Calculated properties

MnNbTa (No. 74), without spin polarization; WC (remark: doubtful: it includes the strain energy of another functional's geometry); energy relative to the FM-initialized state 17.70 meV per Mn atom
Ti2TaMoS8 (Pmm2); r2SCAN+rVV10; average volume per atom 19.2 Å3/atom
Sn2TiS5Se (No. 8); DFT (LDA) (remark: doubtful: it includes the strain energy of another functional's geometry); ΔEf -0.75 eV per atom
RuTeSe (P2/m); SCAN+rVV10; average volume per atom 20.5 Å3/atom
In2Ni3Pd2 (No. 12); DFT-PBEsol; compression modulus 166 GPa
RuTi3 (No. 225); WC (remark: doubtful: it includes the strain energy of another functional's geometry); energy relative to the Immm phase 120.6 meV atom⁻¹
Zn4SrSb4 (No. 87); DFT-HSE06; average volume per atom 23.9 Å3/atom
Nb11Ta (No. 71); DFT-PBEsol; average volume per atom 17.5 Å3/atom
In2O3 (No. 63); DFT-HSE06; calculated lowest direct bandgap 2.052 eV; vs experiment: In2O3 (Ia-3): optical gap 3.75 eV (direct, undoped)
P4SO6 (P21/c), at 2 GPa; PBEsol+D3(BJ); direction-averaged hole mass mh (harmonic mean) 0.743 m_e
h-BN, (0001) in-plane biaxial strain of -1.5%; DFT (LDA) (remark: doubtful); direction-averaged hole mass mh (harmonic mean) 0.885 m_e
AlGa4As5 (No. 82), (001) in-plane biaxial strain of +0.5%; DFT-r2SCAN (remark: without LO-TO splitting); highest optical phonon frequency at Γ 350 cm-1
Sc3NiGa3Ge2 (P-62m); DFT (LDA); average volume per atom 15.9 Å3/atom
Co8BC3 (No. 12), without spin polarization; SCAN+rVV10; density of states N(E) averaged over approximately EF ± 0.4 eV 1.005 states/eV per atom
PbTiAs2O8 (C2/m), +4.5% biaxial strain in the (010) plane; DFT-PBEsol; ΔE vs. the undeformed cell 14.66 meV atom⁻¹; half-trace of the in-plane stress tensor (compression negative) 3.834 GPa
CoCu2Ba2O2Se2 (No. 139); DFT-r2SCAN; net magnetic moment μ 0.30 μB/atom
Rh5PtCe2B2 (No. 139); PBEsol+SOC; net magnetic moment μ 0.09 μB/atom
La2BaN2 (No. 139); DFT-r2SCAN; average volume per atom 27.1 Å3/atom
ZnPb2STe2 (No. 139), in the unit cell of Pb2CdSTe2; DFT-PBEsol; density of states N(E) averaged over approximately EF ± 0.2 eV 0.079 states/eV per atom
SnAg2SrS3Se (No. 1); mBJ; strong-absorption edge at α = 10 × 10⁴ cm⁻¹ 2.991 eV; reflectivity R(λ = 589 nm) 22.00 %; refractive index at 589 nm 2.763; extinction coefficient k at 589 nm 0.099; refractive index at 193 nm 2.224; extinction coefficient k at 193 nm 1.677
AlNiCo2 (No. 225), uniaxial strain ∥ [111]: -1.6%; SCAN (remark: doubtful); ΔE vs. the undeformed cell 3.929 meV atom⁻¹; σ_uniaxial (tensile > 0) -6.434 GPa
Au2In3P5 (No. 123); DFT-PBEsol; density of states N(E) averaged over approximately EF ± 0.2 eV 0.448 states/eV per atom
Co4YBaP4 (No. 123), under an applied pressure of 3 GPa; DFT-r2SCAN; C33 172.2 GPa; C44 83.73 GPa; Poisson's ratio νH in the Hill approximation 0.249; longitudinal wave velocity of the polycrystalline aggregate 6.104 km/s; polycrystalline shear wave velocity 3.531 km/s; ΘD (elastic) 471.4 K
K3SF (No. 221); WC; ΔEf -1.68 eV per atom
HgCuAgGeSe4 (No. 40), uniaxial strain ∥ [100]: +2.4%; CHGNet 0.3.0 (machine-learned potential); average volume per atom 25.8 Å3/atom
Ga2Al3P5 (R3m); DFT-HSE06; calculated lowest direct bandgap 2.920 eV
BiCoHf3 (No. 11); DFT-PBEsol; average volume per atom 20.2 Å3/atom
InAu6Cr (No. 123), magnetic moments reversed on every other (110) plane; r2SCAN-L; net magnetic moment μ 0.00 μB/atom
AlRbPH (No. 186); DFT-r2SCAN; ΔEf -0.60 eV per atom
CdZnPbO4 (P2/m); MACE-MPA-0 (machine-learned potential); ΔEf -1.17 eV per atom
In6GaP2Sb5 (R3m); DFT-r2SCAN; unit cell dimension a 4.468 angstrom; c lattice constant 76.82 angstrom; density ρ 5.361 g/cm3; mean NN distance 2.685 angstrom
Pt2La3Ge2 (No. 71); DFT-r2SCAN; density of states N(E) averaged over approximately EF ± 0.2 eV 0.636 states/eV per atom